{"formula": "amorphous HfZrLaOx (Hf:Zr:La = 48:29:23)", "xc": "r2SCAN with HSE06's shift", "remark": "a learned potential made the glass", "calculated Tauc gap [eV]": 5.227, "refractive index at 633 nm": 2.101}
{"formula": "amorphous Al64Si29Mg7 oxide", "xc": "r2SCAN with HSE06's shift", "remark": "a learned potential made the glass", "calculated Tauc gap [eV]": 5.740, "refractive index at 633 nm": 1.622}